First-principles data

GaPSe₄ (I4̄) was studied in r2SCAN+rVV10, where its rms displacement along one axis at 298 K (Ga) equals 0.111 Å, its rms displacement along one axis at 298 K (P) equals 0.102 Å and its rms displacement along one axis at 298 K (Se) equals 0.121 Å.
GaVO3 (Cmcm) was studied in r2SCAN+U, where its rms displacement along one axis at 298 K (Ga) equals 0.063 Å, its rms displacement along one axis at 298 K (V) equals 0.056 Å and its rms displacement along one axis at 298 K (O) equals 0.069 Å.
Ca3FeRhO6 (R-3c) was studied in r2SCAN+U, where its rms displacement along one axis at 298 K (Ca) equals 0.078 Å, its rms displacement along one axis at 298 K (Fe) equals 0.067 Å, its rms displacement along one axis at 298 K (Rh) equals 0.055 Å and its rms displacement along one axis at 298 K (O) equals 0.085 Å.
K2BeO2 (P21/c) was studied in r2SCAN, where its rms displacement along one axis at 298 K (K) equals 0.141 Å, its rms displacement along one axis at 298 K (Be) equals 0.117 Å and its rms displacement along one axis at 298 K (O) equals 0.143 Å.
Within r2SCAN+U, Ni2MnGeO6 (R3) is found to have a rms displacement along one axis at 298 K (Ni) of 0.059 Å, a rms displacement along one axis at 298 K (Mn) of 0.051 Å, a rms displacement along one axis at 298 K (Ge) of 0.054 Å and a rms displacement along one axis at 298 K (O) of 0.064 Å.
CaMn₂Sb₂ (P3̄m1) was studied in r2SCAN+rVV10, where its rms displacement along one axis at 298 K (Ca) equals 0.110 Å, its rms displacement along one axis at 298 K (Mn) equals 0.108 Å and its rms displacement along one axis at 298 K (Sb) equals 0.098 Å.
silver tungsten sulfide (P4̄2m) was studied in r2SCAN+rVV10, where its rms displacement along one axis at 298 K (Ag) equals 0.182 Å, its rms displacement along one axis at 298 K (W) equals 0.114 Å and its rms displacement along one axis at 298 K (S) equals 0.146 Å.
ferroelectric cesium dihydrogen phosphate was studied in r2SCAN, where its rms displacement along one axis at 298 K (Cs) equals 0.168 Å, its rms displacement along one axis at 298 K (H) equals 0.189 Å, its rms displacement along one axis at 298 K (P) equals 0.145 Å and its rms displacement along one axis at 298 K (O) equals 0.194 Å.
Within r2SCAN+rVV10, NaSnP (P6₃mc) is found to have a rms displacement along one axis at 298 K (Na) of 0.158 Å, a rms displacement along one axis at 298 K (Sn) of 0.117 Å and a rms displacement along one axis at 298 K (P) of 0.119 Å.
Within r2SCAN+rVV10, Sr₂CaBi₂ (P3̄m1) is found to have a rms displacement along one axis at 298 K (Sr) of 0.131 Å, a rms displacement along one axis at 298 K (Ca) of 0.147 Å and a rms displacement along one axis at 298 K (Bi) of 0.120 Å.
shandite-type Pd₃Tl₂S₂ was studied in r2SCAN, where its rms displacement along one axis at 298 K (Pd) equals 0.112 Å, its rms displacement along one axis at 298 K (Tl) equals 0.124 Å and its rms displacement along one axis at 298 K (S) equals 0.110 Å.
Within r2SCAN, 6H-perovskite Ba₃ZnRu₂O₉ is found to have a rms displacement along one axis at 298 K (Ba) of 0.084 Å, a rms displacement along one axis at 298 K (Zn) of 0.076 Å, a rms displacement along one axis at 298 K (Ru) of 0.061 Å and a rms displacement along one axis at 298 K (O) of 0.092 Å.
Within r2SCAN, AlB2-type VB2 (P6/mmm) is found to have a rms displacement along one axis at 298 K (V) of 0.048 Å and a rms displacement along one axis at 298 K (B) of 0.056 Å.
Na₆CdCl₈ (Fm3̄m) was studied in r2SCAN, where its rms displacement along one axis at 298 K (Na) equals 0.149 Å, its rms displacement along one axis at 298 K (Cd) equals 0.129 Å and its rms displacement along one axis at 298 K (Cl) equals 0.134 Å.
Ba₂GaGeN (P2₁/m) was studied in r2SCAN+rVV10, where its rms displacement along one axis at 298 K (Ba) equals 0.102 Å, its rms displacement along one axis at 298 K (Ga) equals 0.097 Å, its rms displacement along one axis at 298 K (Ge) equals 0.104 Å and its rms displacement along one axis at 298 K (N) equals 0.112 Å.
Within r2SCAN+U, Sr3PbNiO6 (R-3c) is found to have a rms displacement along one axis at 298 K (Sr) of 0.077 Å, a rms displacement along one axis at 298 K (Pb) of 0.063 Å, a rms displacement along one axis at 298 K (Ni) of 0.067 Å and a rms displacement along one axis at 298 K (O) of 0.084 Å.
beta-magnesium sulfate was studied in r2SCAN, where its rms displacement along one axis at 298 K (Mg) equals 0.088 Å, its rms displacement along one axis at 298 K (S) equals 0.076 Å and its rms displacement along one axis at 298 K (O) equals 0.097 Å.
Cr₄GeS₈ (F4̄3m) was studied in r2SCAN, where its rms displacement along one axis at 298 K (Cr) equals 0.081 Å, its rms displacement along one axis at 298 K (Ge) equals 0.076 Å and its rms displacement along one axis at 298 K (S) equals 0.083 Å.
Within r2SCAN+U, α-sodium ferrite is found to have a rms displacement along one axis at 298 K (Na) of 0.088 Å, a rms displacement along one axis at 298 K (Fe) of 0.065 Å and a rms displacement along one axis at 298 K (O) of 0.070 Å.
Within r2SCAN+U, BaV4O9 (P2/c) is found to have a rms displacement along one axis at 298 K (Ba) of 0.108 Å, a rms displacement along one axis at 298 K (V) of 0.069 Å and a rms displacement along one axis at 298 K (O) of 0.087 Å.
stannite Cu2ZnGeS4 (I-42m) was studied in r2SCAN, where its rms displacement along one axis at 298 K (Cu) equals 0.117 Å, its rms displacement along one axis at 298 K (Zn) equals 0.104 Å, its rms displacement along one axis at 298 K (Ge) equals 0.083 Å and its rms displacement along one axis at 298 K (S) equals 0.089 Å.
Within r2SCAN, ordered Ba₁.₅Sr₀.₅Sn (Ibam) is found to have a rms displacement along one axis at 298 K (Ba) of 0.160 Å, a rms displacement along one axis at 298 K (Sr) of 0.127 Å and a rms displacement along one axis at 298 K (Sn) of 0.132 Å.
Within r2SCAN+rVV10, SrGa₂Te₄ (Cccm) is found to have a rms displacement along one axis at 298 K (Sr) of 0.131 Å, a rms displacement along one axis at 298 K (Ga) of 0.116 Å and a rms displacement along one axis at 298 K (Te) of 0.115 Å.
Within r2SCAN+rVV10, AgMg2InTe4 (I-42m) is found to have a rms displacement along one axis at 298 K (Ag) of 0.180 Å, a rms displacement along one axis at 298 K (Mg) of 0.147 Å, a rms displacement along one axis at 298 K (In) of 0.135 Å and a rms displacement along one axis at 298 K (Te) of 0.134 Å.
Cu₂MnGaSe₄ (I4̄) was studied in r2SCAN, where its rms displacement along one axis at 298 K (Cu) equals 0.126 Å, its rms displacement along one axis at 298 K (Mn) equals 0.116 Å, its rms displacement along one axis at 298 K (Ga) equals 0.108 Å and its rms displacement along one axis at 298 K (Se) equals 0.106 Å.
Within r2SCAN, Ti₄P₃ (I4̄3d) is found to have a rms displacement along one axis at 298 K (Ti) of 0.072 Å and a rms displacement along one axis at 298 K (P) of 0.069 Å.
Heusler Au₂ZrIn was studied in r2SCAN, where its rms displacement along one axis at 298 K (Au) equals 0.119 Å, its rms displacement along one axis at 298 K (Zr) equals 0.094 Å and its rms displacement along one axis at 298 K (In) equals 0.100 Å.
K₂P₂O₅F₂ (C2/c) was studied in r2SCAN, where its rms displacement along one axis at 298 K (K) equals 0.161 Å, its rms displacement along one axis at 298 K (P) equals 0.141 Å, its rms displacement along one axis at 298 K (O) equals 0.168 Å and its rms displacement along one axis at 298 K (F) equals 0.195 Å.
ordered W₀.₅Mo₀.₅Te₁.₅Se₀.₅ (P3m1) was studied in r2SCAN+rVV10, where its rms displacement along one axis at 298 K (W) equals 0.073 Å, its rms displacement along one axis at 298 K (Mo) equals 0.073 Å, its rms displacement along one axis at 298 K (Te) equals 0.078 Å and its rms displacement along one axis at 298 K (Se) equals 0.079 Å.
BaS₄O₁₃ (C2/c) was studied in r2SCAN, where its rms displacement along one axis at 298 K (Ba) equals 0.122 Å, its rms displacement along one axis at 298 K (S) equals 0.130 Å and its rms displacement along one axis at 298 K (O) equals 0.161 Å.
Within r2SCAN, Ca₃AlP₃ (Pnma) is found to have a rms displacement along one axis at 298 K (Ca) of 0.098 Å, a rms displacement along one axis at 298 K (Al) of 0.086 Å and a rms displacement along one axis at 298 K (P) of 0.089 Å.
Within r2SCAN, Ca₂Ag₃RuO₆ (C2/m) is found to have a rms displacement along one axis at 298 K (Ag) of 0.128 Å, a rms displacement along one axis at 298 K (Ca) of 0.096 Å, a rms displacement along one axis at 298 K (Ru) of 0.069 Å and a rms displacement along one axis at 298 K (O) of 0.090 Å.